DFT results

Within PET-OMat-S (machine-learned potential), Ca2LaAg2Ge2 (R-3m, rhombohedral) is found to have a formation energy of -0.50 eV/atom.
Al2Se3 (Cmc21) was studied in optB88-vdW, where its formation energy equals -0.91 eV/atom. In experiments on Al2Se3 (phase not stated), the formation enthalpy is -542.7 kJ/mol, or -1.125 eV/atom (298 K).
Ta4AlGe (I422, tetragonal) was studied in PET-OMAD-S (machine-learned potential), where its formation energy equals -0.29 eV/atom.
Within PBEsol, Ca2CdSbBi (Cmc21) is found to have a formation energy of -0.75 eV/atom.
Within PBEsol, W3Au (Pm-3n, cubic) is found to have a formation energy of 0.30 eV/atom.
LaTaO4 (lanthanum tantalate) (P2/c, monoclinic) was studied in RPA@r²SCAN, where its formation energy equals -3.45 eV/atom.
Within rVV10, MoVSeTe3 (C2/m, monoclinic) is found to have a formation energy of -0.27 eV/atom.
Within r²SCAN+SOC, Ca2AgAuAs2 (P-6m2, hexagonal) (remark: doubtful: it includes the strain energy of another functional's geometry) is found to have a formation energy of -0.93 eV/atom.
Ta2SnSe4 (Imm2, orthorhombic) was studied in SevenNet-l3i5 (machine-learned potential), where its formation energy equals -0.69 eV/atom.
Within HSE06, K2HfH4F2 (Amm2, orthorhombic) (remark: doubtful: it includes the strain energy of another functional's geometry) is found to have a formation energy of -1.44 eV/atom.
Pb5Sn3SeTe7 (R3m) was studied in LDA, where its formation energy equals -0.34 eV/atom.
Within r2SCAN, Ga5Al3N7P (P3m1, trigonal) is found to have a formation energy of -0.83 eV/atom.
Within PBEsol, La3Pt4Zn2Cd2 (Imm2, orthorhombic) is found to have a formation energy of -0.77 eV/atom.
Within HSE06, Au3In2Bi (Cmcm, orthorhombic) (remark: doubtful: it includes the strain energy of another functional's geometry) is found to have a formation energy of -0.16 eV/atom.
CaPdAgSi2 (I-4m2, tetragonal) was studied in r2SCAN, where its formation energy equals -0.53 eV/atom.
V3Al2C (P4132, cubic) was studied in HSE06 (remark: doubtful: it includes the strain energy of another functional's geometry), where its formation energy equals -0.52 eV/atom.